1. interstitial C near the interfaces of SiO2 on 4H-SiC(0001) and (000-1), 0.7 Å into the 4H-SiC from interface 2, the C face, (000-1), of 4H-SiC against SiO2, bonded to 1 C + 3 Si at charge +2, bonded to 1 C + 1 H + 2 Si at charge -2: r²SCAN (remark: one site in one model; one charge is only metastable; the defect moves or rebonds away from this site; its depth differs with its charge; the same calculation in HSE06 missed its lab check) transition level above valence band of 4H-SiC (-1/-2) 3.29 eV